According to r2SCAN, Mn(Pd)[0] (site 2 of 4) in Ga₂MnPd₉ [No. 123] (48-atom cell) (remark: not the ground state) has an avg. 1NN radial relaxation around the defect (+ outward, − inward) of -0.013 Å and a max. displacement of host atoms of 0.120 Å.
At the r2SCAN level, a neutral Ca vacancy in CaSc2SiN4 [Cmcm] (48-atom cell) shows an avg. 1NN radial relaxation around the defect (+ outward, − inward) of 0.074 Å and a max. displacement of host atoms of 0.201 Å.
At the r2SCAN level, Co(Ti)[0] in CoSiTi [No. 129] (24-atom cell) shows an avg. 1NN radial relaxation around the defect (+ outward, − inward) of -0.022 Å and a max. displacement of host atoms of 0.053 Å.
At the r2SCAN level, Al(Cu)[0] in Al₂CuTa [No. 123] (32-atom cell) shows an avg. 1NN radial relaxation around the defect (+ outward, − inward) of 0.031 Å and a max. displacement of host atoms of 0.071 Å.
At the r2SCAN level, V(Ag)[0] in AgS₂Ta [No. 194] (32-atom cell) shows an avg. 1NN radial relaxation around the defect (+ outward, − inward) of -0.041 Å and a max. displacement of host atoms of 0.041 Å.
At the PBEsol level, V(Mn)[0] (10-fold site) in LaMn₁₂ [No. 139] (26-atom cell) (remark: doubtful) shows an avg. 1NN radial relaxation around the defect (+ outward, − inward) of -0.046 Å and a max. displacement of host atoms of 0.158 Å.
At the r2SCAN+rVV10 level, a neutral Tl vacancy (site 2 of 2) in Tl2O [R-3m] (24-atom cell) shows an avg. 1NN radial relaxation around the defect (+ outward, − inward) of 0.230 Å and a max. displacement of host atoms of 0.230 Å.
At the r2SCAN level, Cd(Ge)[0] in Ag₂CdGeTe₄ [No. 82] (32-atom cell) shows an avg. 1NN radial relaxation around the defect (+ outward, − inward) of 0.172 Å and a max. displacement of host atoms of 0.209 Å.
At the r2SCAN level, V(Rh)[0] (site 1 of 2) in Al₅PtRh₄ [No. 123] (40-atom cell) shows an avg. 1NN radial relaxation around the defect (+ outward, − inward) of -0.076 Å and a max. displacement of host atoms of 0.123 Å.
At the r2SCAN level, V(Sc)[0] (next to 4 In and 8 Sc) in InSc₆Zn [No. 123] (32-atom cell) shows an avg. 1NN radial relaxation around the defect (+ outward, − inward) of -0.051 Å and a max. displacement of host atoms of 0.114 Å.
According to r2SCAN, V(Ti)[0] in B₂MnO₆Ti [No. 148] (40-atom cell) has an avg. 1NN radial relaxation around the defect (+ outward, − inward) of 0.382 Å and a max. displacement of host atoms of 0.443 Å.
At the r2SCAN level, V(Ge)[0] in Au₃GeSr [No. 12] (30-atom cell) shows an avg. 1NN radial relaxation around the defect (+ outward, − inward) of -0.176 Å and a max. displacement of host atoms of 0.243 Å.
According to r2SCAN, Cu(Ga)[0] in CuGa₃Pt₂ [No. 167] (24-atom cell) has an avg. 1NN radial relaxation around the defect (+ outward, − inward) of -0.002 Å and a max. displacement of host atoms of 0.062 Å.
At the r2SCAN+rVV10 level, V(Te)[0] (site 4 of 4) in MoSe₂Te₄W₂ [No. 156] (36-atom cell) shows an avg. 1NN radial relaxation around the defect (+ outward, − inward) of -0.189 Å and a max. displacement of host atoms of 0.234 Å.
At the r2SCAN level, V(Rb)[0] (12-fold site) in NaO₂Rb₅Te [No. 123] (36-atom cell) shows an avg. 1NN radial relaxation around the defect (+ outward, − inward) of 0.263 Å and a max. displacement of host atoms of 0.268 Å.
At the r2SCAN level, a neutral Ti vacancy (site 2 of 2) in Ti3Pt3GeSi2 [Imm2] (36-atom cell) shows an avg. 1NN radial relaxation around the defect (+ outward, − inward) of -0.055 Å and a max. displacement of host atoms of 0.084 Å.
At the r2SCAN level, Hf(Sn)[0] in HfO₈SiSn₂ [No. 71] (24-atom cell) shows an avg. 1NN radial relaxation around the defect (+ outward, − inward) of 0.004 Å and a max. displacement of host atoms of 0.030 Å.
At the r2SCAN level, V(N)[0] (site 4 of 8) in In₃N₈Sc₂Y₃ [No. 8] (32-atom cell) shows an avg. 1NN radial relaxation around the defect (+ outward, − inward) of 0.038 Å and a max. displacement of host atoms of 0.064 Å.
According to r2SCAN, V(Si)[0] (site 3 of 7) in GeSi₁₁ [No. 146] (48-atom cell) has an avg. 1NN radial relaxation around the defect (+ outward, − inward) of -0.134 Å and a max. displacement of host atoms of 0.192 Å.
At the r2SCAN level, V(C)[0] (next to 3 Hf and 3 Nb) in C₃Hf₂Nb₂ [No. 2] (35-atom cell) shows an avg. 1NN radial relaxation around the defect (+ outward, − inward) of 0.061 Å and a max. displacement of host atoms of 0.108 Å.
At the r2SCAN level, Al(P)[0] in Al₂In₂PSb₃ [No. 6] (32-atom cell) shows an avg. 1NN radial relaxation around the defect (+ outward, − inward) of 0.060 Å and a max. displacement of host atoms of 0.169 Å.
At the PBEsol level, a neutral Y-on-Mg antisite in MgYSc2Cu4 [R-3m] (32-atom cell) shows an avg. 1NN radial relaxation around the defect (+ outward, − inward) of 0.070 Å and a max. displacement of host atoms of 0.139 Å.
At the r2SCAN level, a neutral Ni vacancy (site 3 of 3) in CrRh2Ni5 [Pbam] (32-atom cell) shows an avg. 1NN radial relaxation around the defect (+ outward, − inward) of -0.029 Å and a max. displacement of host atoms of 0.115 Å.
According to r2SCAN, V(O)[0] (site 3 of 3) in K₂O₇SrTa₂ [No. 139] (24-atom cell) has an avg. 1NN radial relaxation around the defect (+ outward, − inward) of -0.013 Å and a max. displacement of host atoms of 0.168 Å.